Calculated properties

HSE06 on r2SCAN geometries gives an O atom (bonded to 1 Ga and 2 Zn; 3.40 Å from the defect) at an O vacancy holding one H (charge +1; as H on metal; the missing O was bonded to 1 Ga and 2 Zn; nearest metals Zn at 1.8 Å, Zn at 2.6 Å, Ga at 3.5 Å, Zn at 3.6 Å and Zn at 3.6 Å) in InGaZnO4 in the amorphous state (remark: such values missed their lab check; a learned potential made the glass; includes a lasting rearrangement of the glass) a quadrupole coupling C_Q of ¹⁷O of 4.44 MHz.